First-principles data

Q: What does rev-vdW-DF2 give for the band of the symmetric C-H stretch of CH3 bonded to N (2 modes per cell) at the reacting site before the step (O)2Hf(NEtMe)2* + H2O → (O)2Hf(NEtMe)(OH)* + HNEtMe (earlier: Hf(NEtMe)4 binds at O-H and loses NEtMe as HNEtMe, then the grafted group loses NEtMe as HNEtMe to another O-H) on a-SiO<sub>2</sub> (4.1 OH/nm²) (1.5 nm² cell) (remark: not checked against measurements; one small patch, and a learned potential made the glass)?
A: The out-of-plane IR intensity per cell is 130 km/mol.